{"formula": "reaction Si₃H₈* → SiH₃SiH₂SiH₂* + H* on Si-terminated IrSi(011) (axes b < a < c) precovered with 5.1 F per nm²", "case": "slab cell with a surface area of 1.57 nm²", "xc": "harmonic transition-state theory on rev-vdW-DF2", "remark": "this method missed its lab check on clean surfaces' barriers", "log10 of the reverse rate constant in s⁻¹ at 300 °C, per site at unit coverages": -0.9}
{"formula": "amorphous In-Ga oxide (In:Ga = 2:1)", "case": "In atom (bonded to 6 O; 3.50 Å from the defect) at interstitial H (charge +1; as a hydroxyl; nearest metals In at 2.5 Å, In at 2.5 Å, In at 2.6 Å, In at 2.9 Å and Ga at 3.0 Å)", "xc": "DFT (r2SCAN)", "remark": "such values missed their lab check, which had only other elements; a learned potential made the glass", "nuclear quadrupole interaction constant C_Q(¹¹⁵In) [MHz]": -242, "electric field gradient asymmetry parameter": 0.62}